First-principles data

| compound | symmetry | case | functional | remark | conduction band minimum below the vacuum level [eV] | experiment |
|---|---|---|---|---|---|---|
| PtS2 | P-3m1, trigonal | ultrathin sheet, 2 layers | rev-vdW-DF2 | - | 4.81 | - |
| corundum-type In2O3 | R-3c | (0001) surface, 9.8 Å film | PBE+rVV10L | - | 5.16 | In2O3 (Ia-3): electron affinity 4.5 eV |
| AlOCl | Pmmn, orthorhombic | ultrathin sheet, 2 layers | LDA | - | 2.26 | - |
| ZrNCl | - | neutral Zr vacancy in a sheet, 24-atom cell | revTPSS | doubtful: the run may have ended in a false, metastable or unconverged electronic or spin state | 6.44 | - |
| SrAl2Si2 | P-3m1 | (11-20) surface, 8.4 Å film | GGA-PBEsol | - | 3.30 | - |
| ordered InSe0.5S0.5 | R3m, rhombohedral | ultrathin sheet, 4 layers | SCAN | doubtful | 4.49 | - |
| WMo2S6 | Cm, monoclinic | ultrathin sheet, 2 layers | HSE06@PBE | doubtful | 3.77 | - |
| K4ZnP2(11-20) | R-3m, rhombohedral | 14.2 Å film | PW91 | - | 2.34 | - |
| wurtzite-derived beta-CuGaO2(100) | - | 5.3 Å film | BLYP | - | 4.06 | - |
| InSb(110) | - | 9.2 Å film | r²SCAN | - | 3.80 | electron affinity 4.59 eV (single crystal, (110) face, photoelectric threshold minus gap) |
| orthorhombic tridymite (SiO2) | C2221 | (110) surface, 13.1 Å film | r2SCAN+rVV10 | - | 4.49 | SiO2 (phase not stated): electron affinity 0.9 eV |
| 4H-ZnS | P63mc | (11-20) surface, 7.6 Å film | GGA-PBE | - | 3.11 | ZnS (zincblende, F-43m): electron affinity 3.9 eV |
| 1T-Sc2CCl2 | P-3m1 | sheet, 3 layers | r²SCAN | - | 4.98 | - |
| pyrite-type OsSe2(001) | - | 11.9 Å film | GGA-PBE | - | 4.62 | - |
| Ga2AlAs3 | Cmc21 | (110) surface, 11.8 Å film | LDA | - | 4.09 | - |
| MoSSe | P63mc | sheet, 3 layers | HSE06@PBE | doubtful | 5.27 | - |